DFT results

Task: estimate the rev-vdW-DF2 result for NO adlayer on the Ru(0001) surface (supercell area of 1.02 nm²).
Answer: average E_ads at 1.0 adsorbates/nm², negative for exothermic adsorption -2.86 eV, average E_ads at 3.9 adsorbates/nm², negative for exothermic adsorption -2.78 eV, average E_ads at 7.9 adsorbates/nm², negative for exothermic adsorption -2.70 eV, average E_ads at 9.8 adsorbates/nm², negative for exothermic adsorption -2.65 eV, average E_ads at 11.8 adsorbates/nm², negative for exothermic adsorption -2.63 eV and average E_ads at 13.8 adsorbates/nm², negative for exothermic adsorption -2.49 eV

Task: estimate the rev-vdW-DF2 result for AlCl adlayer on the Mo(110) surface (supercell area of 1.12 nm²) (remark: not checked against measurements).
Answer: average E_ads at 13.4 adsorbates/nm², negative for exothermic adsorption -2.20 eV

Task: estimate the optB88-vdW//rev-vdW-DF2 result for an adlayer of CH3 on Co/Si-terminated CoSi2(110) (1.21 nm² cell) (remark: not checked against measurements; the surface itself rearranges; at best metastable in rev-vdW-DF2; a forced packing, past saturation).
Answer: average E_ads at 14.0 adsorbates/nm², negative for exothermic adsorption -1.09 eV

Q: What does RPBE//rev-vdW-DF2 give for C6H6/t-MoSi2(112), Si-terminated surface (supercell area of 1.65 nm²) (remark: not checked against measurements)?
A: The average E_ads at 0.6 adsorbates/nm², negative for exothermic adsorption is 0.29 eV, the average E_ads at 1.2 adsorbates/nm², negative for exothermic adsorption is 0.34 eV and the average E_ads at 1.8 adsorbates/nm², negative for exothermic adsorption is 0.54 eV.

Q: What does RPBE//rev-vdW-DF2 give for an adlayer of CO on Rh(111) (1.01 nm² cell)?
A: The average E_ads at 12.9 adsorbates/nm², negative for exothermic adsorption is -1.11 eV and the average E_ads at 15.9 adsorbates/nm², negative for exothermic adsorption is -0.66 eV.

Task: estimate the r2SCAN+rVV10//rev-vdW-DF2 result for chd (1,3-cyclohexadiene) adsorbed on Ir(211) (1.09 nm² cell, chd: 1,3-cyclohexadiene) (remark: not checked against measurements).
Answer: average E_ads at 0.9 adsorbates/nm², negative for exothermic adsorption -3.89 eV, average E_ads at 1.8 adsorbates/nm², negative for exothermic adsorption -3.79 eV and average E_ads at 2.7 adsorbates/nm², negative for exothermic adsorption -3.28 eV